DFT results

[mBJ] potassium hexafluoroiridate(V) (space group R-3m, no. 166): onset of strong absorption (10 per μm) = 4.084 eV, reflectance at 589 nm = 6.028 %, refractive index at 589 nm = 1.651, extinction coefficient at 589 nm = 0.000, refractive index at 193 nm = 1.778, extinction coefficient at 193 nm = 0.002
[r2SCAN] SrBi2O4 (space group C2/m) (remark: doubtful: it includes the strain energy of another functional's geometry): energy of formation = -1.88 eV per atom
[PBEsol] Ag2PtF6 (space group P-3m1, no. 164), on the lattice of K2PtF6: mean electron mass = 0.53 electron masses
[LDA] Cr2O (space group Pbcn), on the lattice of Cr2N: density of states within about 0.4 eV of the Fermi level = 1.117 states/eV per atom
[LDA] C4OS5 (space group Pc, no. 7), at 2 GPa: hole mass (harmonic mean over directions) = 1.585 m_e
[r2SCAN] PbSn2Mg2Te5 (space group I4mm), +3% uniaxial strain along [110]: calculated band gap = 0.64 eV
[PET-MAD-S 1.6 (machine-learned potential)] Ta2WSiC4 (space group P3m1, no. 156), +0.75% biaxial strain in the (0001) plane: volume = 12.9 Å³ per atom
[PBEsol] Sr2CaB2Se6 (space group C2/m, no. 12): mean electron mass = 0.86 electron masses
[PBEsol] Hf4C2AsSe (space group P-6m2), -0.75% biaxial strain in the (0001) plane: density of states within about 0.2 eV of the Fermi level = 0.298 states/eV per atom, energy relative to the unstrained cell = 1.738 meV/atom, mean in-plane stress, positive in tension = -2.371 GPa
[rVV10] V2Sn3Se10 (space group P-3m1, no. 164), at 2 GPa: density of states within about 0.4 eV of the Fermi level = 0.474 states/eV per atom, spin polarisation near the Fermi level = 66.44 %, largest spin moment on one atom = 1.431 μB
[PET-OMat-S (machine-learned potential)] Fe3Mn2 (space group I4/mmm, no. 139) (remark: without LO-TO splitting): top optical phonon = 290 cm⁻¹
[PET-MAD-S 1.6+D3(BJ) (machine-learned potential)] B1 potassium bromide, -3% uniaxial strain along [111]: energy relative to the unstrained cell = 1.463 meV/atom, uniaxial stress, positive in tension = -0.434 GPa
[HSE03+SOC] Hf4Ni3Zn (space group P4/mmm): volume = 16.5 Å³ per atom
[r2SCAN] Cd2Zn5S7 (space group R3m): mean electron mass = 0.18 electron masses
[r2SCAN] Cd3Be2S3Te2 (space group I-4m2, no. 119): shear modulus (Hill average) = 23.66 GPa, Young's modulus (Hill average) = 62.74 GPa, elastic constant C11 = 96.38 GPa, elastic constant C12 = 29.51 GPa, elastic constant C13 = 49.86 GPa
[PET-OMat-S (machine-learned potential)] Pb2CGe (space group R3m, no. 160), -0.75% uniaxial strain along [0001]: volume = 26.1 Å³ per atom
[optB88-vdW] Ge2ZrF8 (space group C2/m), +1% uniaxial strain along [010], other dimensions held: calculated band gap = 4.31 eV
[WC] Mg4PdZn2 (space group R-3m): density of states within about 0.2 eV of the Fermi level = 0.310 states/eV per atom
[PBEsol] Ti4CoCu3 (space group Pmm2), on the lattice of Sc4CoCu3: density of states within about 0.2 eV of the Fermi level = 1.355 states/eV per atom
[r²SCAN+SOC] Cu4AgAl5 (space group P4/mmm, no. 123), +2.4% uniaxial strain along [110]: density of states within about 0.2 eV of the Fermi level = 0.294 states/eV per atom
[PBEsol+DMFT] Mo2Ag3Co3 (space group Amm2, no. 38): calculated band gap = 0.00 eV
[HSE06] Na2CdBr4 (space group Cmmm, no. 65), -0.75% uniaxial strain along [001]: mean electron mass = 0.37 electron masses
[TM] Cr6N (space group P-31m) (remark: doubtful: it includes the strain energy of another functional's geometry): energy of formation = 0.07 eV per atom
[HSE06] PbHg6Te7 (space group R3m, no. 160): calculated smallest direct gap = 0.309 eV